DFT results

[LC-ωPBE-D3(BJ)/SMD//B3LYP-D4] hydrolysis of the Si–O bond in the SiO2 cluster model SiF3-OSi(OH)3 by H2O in aqueous solution, 6 further explicit waters, in pure water, associative path (remark: this method missed its lab check; the vibrations don't confirm a saddle): ΔG‡ of TS4 (Si–O bond scission) measured from the separated reactants at 25 °C = 18.6 kJ/mol
[ωB97M-V/C-PCM//B3LYP-D4] cleavage of the Si-N bond in SiF3-N(SiH3)2 (a Si3N4 model cluster) by aqueous F⁻, 1 further explicit water, etchant at 1 mol/L, associative path (remark: this method missed its lab check; with so few waters the separated reactants lie too high, so the etchant seems too reactive): ΔG‡ of TS4 (Si–N bond scission) measured from the separated reactants at 25 °C = -67.6 kJ/mol, ΔG of the product complex vs. separated reactants (25 °C) = -94.6 kJ/mol
[ωB97M-V/C-PCM//B3LYP-D4] H3PO4-mediated Si–N bond breaking with H3O⁺ participation in the Si(NH2)F2-NHSiH3 cluster model of SiN_x in aqueous media, 3 further explicit waters, etchant at 1 mol/L, its parts already together, associative path (remark: this method missed its lab check; in ωB97M-V/SMD it lies below a neighboring minimum, so is no barrier from that side): ΔG(TS4) vs. separated reactants (H transfer, 25 °C) = -67.9 kJ/mol